PBEsol run on InAlSb2 in R3m, +1% biaxial strain in the (0001) plane finished: cell volume per atom = 32 Å³/atom
optB88-vdW run on Cu2TeI6 in R-3 finished: cell volume per atom = 37 Å³/atom